Calculated properties

compound  case  method  remark  distance between the closest pair of La and F atoms [angstrom]  mean per-bond change in bond vector at large distances from the dopants [angstrom]
unsupported 6-cation-layer (100) slab cleaved from ferroelectric o-ZrO2 (Pca21)  Ps ∥ c, clean 1×2 surface supercell, 1 La_Zr and 1 F_O per 51 Å² cell, placed in the surface cation layer  r²SCAN+rVV10  not checked against measurements; the doped film is only metastable  2.51  0.01